rev-vdW-DF2 run on subsurface interstitial O in the ferromagnetic Co(0001) slab, O coverage 4.2 atoms/nm² (2 per cell), most weakly bound atom at its most stable subsurface site within 2.15 Å of the surface, the rest staying adsorbed (remark: this method missed its lab check on pure metals) finished: energy referenced to oxygen adsorbed on the surface = 2.34 eV
rev-vdW-DF2 run on C54-TiSi2(131), Si/Ti termination, with O in a subsurface interstitial site, axes a < b < c, the most weakly bound atom of an adsorbed layer of 5.4 O atoms/nm² (4 per cell), with the others left on the surface, most stable site 2.15 to 4.3 Å deep (remark: this method missed its lab check on pure metals) finished: energy referenced to oxygen adsorbed on the surface = 2.51 eV
RPBE on rescaled rev-vdW-DF2 geometries run on subsurface interstitial O under the Si-terminated ZrSi2(021) surface, axes c < a < b, the most weakly bound atom of an adsorbed layer of 4.9 O atoms/nm² (3 per cell), with the others left on the surface, most stable site 2.58 to 5.16 Å deep (remark: the same calculation in rev-vdW-DF2 missed its lab check on pure metals) finished: energy referenced to oxygen adsorbed on the surface = 1.95 eV
rev-vdW-DF2 run on subsurface interstitial O under the Ru(10-10) surface, the most weakly bound atom of an adsorbed layer of 14.4 O atoms/nm² (10 per cell), with the others left on the surface, most stable site up to 2.15 Å deep (remark: this method missed its lab check on pure metals; reference state: metastable, as a structure with a displaced host atom lies lower) finished: energy referenced to oxygen adsorbed on the surface = 0.03 eV
rev-vdW-DF2 run on interstitial O in the subsurface of Si-terminated NbSi2(10-12), least tightly bound of 10 adsorbed O per cell (9.8 per nm²), incorporated at its most favorable site 2.15 to 4.3 Å into the slab, with the others kept on the surface (remark: this method missed its lab check on pure metals; the layer reconstructs the surface, and other reconstructions may be lower; reference state: metastable, as a structure with one of the layer's atoms under the surface lies lower) finished: energy referenced to oxygen adsorbed on the surface = 2.66 eV